Simulation summary

When a Se vacancy with added 2 H near the interface of amorphous Al2O3 on monolayer WSe2 (1.6 Å into the monolayer WSe2 from interface 1) is calculated with HSE06+D3(BJ) (remark: one site in one model; shallow levels aren't counted; includes a wider rearrangement of the stack), the stable charge with the Fermi level at the VBM of monolayer WSe2 is 2 e and the stable charge with the Fermi level at the CBM of monolayer WSe2 is -2 e.